Sn4Pt2Ba3 [C2/m, monoclinic] by r2SCAN meta-GGA -> calculated band gap with SOC 0.00 eV
LiK2GeCl5 [Cmc2_1, orthorhombic] by r2SCAN+rVV10 shifted to the HSE06 gap -> energy at which direct absorption first reaches 1 per micrometre 4.08 eV, calculated E_onset − E_g 0.22 eV, energy at which direct absorption first reaches 10 per micrometre 4.14 eV, 589 nm absorption coefficient due to k-conserving transitions 0.00 per μm, ideal solar cell efficiency for a 0.5 μm thick absorber with direct absorption only 0.0 %
InAgRb2Br6 [P2_1/c, monoclinic] by r2SCAN+rVV10 -> In 5p orbital occupancy per atom 1.5, Br 4p orbital occupancy per atom 5.5, centre of gravity of the occupied Br 4p states with respect to the top of the valence band -1.86 eV
Np3NiTl2O12 [C2/m, monoclinic] by r2SCAN meta-GGA -> electron effective mass along b 24 m_e